DFT results

At the the RPA on formation and cohesion (on r2SCAN's orbitals) level, ZnHf3O (space group Cmcm, #63) shows an E_coh (RPA) of 5.66 eV atom⁻¹ and a ΔEf^RPA of -1.14 eV atom⁻¹.